{"compound": "ScGaO3", "space_group": "C2/m", "system": "(100) surface", "method": "the study of adsorption in HSE06+D4 (starting from r2SCAN's structures)", "energy change on hydrogen adsorption using the HSE06 hybrid functional with Grimme's D4 dispersion [eV]": 2.15}
{"compound": "ScSnS2Br", "space_group": "Pnma, No. 62", "method": "G0W0@r2SCAN", "theoretical E_g,dir − E_g (G0W0, no excitonic effects) [eV]": 0.00}
{"compound": "Pr6Dy9H4O15F11", "space_group": "Cm, No. 8", "system": "substitutional Ca on the Dy site (CaDy)", "method": "derived from HSE06, and from the study of a defect (r2SCAN, against HSE06's band edges)", "remark": "4f levels left out", "energy distance of the dopant acceptor level from the valence or conduction band edge, whichever is closer [eV]": 2.68}
{"compound": "In13N8", "space_group": "R3m", "method": "r2SCAN+rVV10", "weighted surface energy γ̄ (Wulff shape) [J m-2]": 0.77, "fraction of the Wulff shape covered by the predominant {hkl} family [%]": 57, "Wulff shape flatness": 2.49, "elongation of the Wulff shape": 1, "formation energy of a 5 nm nanoparticle [eV per atom]": 0.057}
{"compound": "Ni7Zn4Te2", "space_group": "P4mm, No. 99", "method": "r2SCAN, with faces that a learned potential relaxed and DFT didn't", "5 nm particle formation energy from slabs optimized with a machine learning potential rather than DFT [eV per atom]": -0.050}
{"compound": "LiInO2", "space_group": "R-3m", "system": "(10-17) surface", "method": "r2SCAN meta-GGA", "surface energy γ [J m-2]": 0.86}
{"compound": "NaCu3O4", "space_group": "Pm-3n", "method": "r2SCAN+U+rVV10", "net spin moment [μB/atom]": 0.00}
{"compound": "RbBa4O4", "space_group": "I4/m, No. 87", "method": "r2SCAN meta-GGA", "incompressibility [GPa]": 47}
{"compound": "Sc5Ta2N8 (111)", "space_group": "C2/m, No. 12", "method": "r2SCAN meta-GGA", "WF [eV]": 2.50}
{"compound": "MgZnO2", "space_group": "Pbam, No. 55", "method": "r2SCAN meta-GGA", "modulus of rigidity [GPa]": 41, "Young's modulus (Y) [GPa]": 111}
{"compound": "Ce2AsO2", "space_group": "I4/mmm, No. 139", "method": "r2SCAN meta-GGA", "theoretical band gap [eV]": 0.00}
{"compound": "La2Ru (001)", "space_group": "Pnma, No. 62", "method": "r2SCAN meta-GGA", "remark": "on (001), C next to La, H to La and Ru", "r2SCAN CH4(g) dissociative chemisorption barrier [eV]": 0.74, "energy barrier for CH4 dissociation from the molecularly adsorbed state (r²SCAN) [eV]": 0.85, "transition-state energy E_TS for dissociative adsorption of CH4 (r²SCAN) [eV]": 0.74, "r2SCAN energy of CH4 fragments coadsorbed on neighboring sites [eV]": -0.41}
{"compound": "Ti4WGe3", "space_group": "I4/mcm, No. 140", "method": "r2SCAN meta-GGA", "V/N [Å³ per atom]": 15.7}
{"compound": "KTiW3Si8N16 (0001)", "space_group": "P63/mmc, No. 194", "method": "r2SCAN meta-GGA", "surface energy γ [J m-2]": 0.28}
{"compound": "benitoite-type BaSi4O9", "system": "H interstitial (H_i)", "method": "derived from the study of a defect (r2SCAN, against HSE06's band edges), and from the study of self-trapping (r2SCAN, with the carrier's self-interaction removed)", "hole-to-proton replacement energy [eV]": -0.88}
{"compound": "CH4", "space_group": "I-42m, No. 121", "method": "r2SCAN+rVV10", "net spin moment [μB/atom]": 0.00}